First-principles data

Task: estimate the HSE result for a defect pair of the indium vacancy and a molybdenum-on-indium substitution (VIn–MoIn) in c-In2O3 (charge +1, spin 1/2, on the In site with 6 O at a mean 2.18 Å and the In site with 6 O at a mean 2.19 Å, about C1 symmetry, nucleus: In with 6 O at 2.11 to 2.27 Å, 2.22 Å from the atom with the most spin) (remark: this charge is never the stable one; the isotropic part lacks core polarization).
Answer: Fermi contact hyperfine parameter a of ¹¹⁵In -73.1 MHz and axial hyperfine parameter b for indium-115 (with A∥ = a + 2b) -2.57 MHz